First-principles data

P213 RuSi(110) on P3221 SiO2(10-11), fit 2 | r2SCAN+rVV10 | smallest cross-interface atomic separation 1.67 Å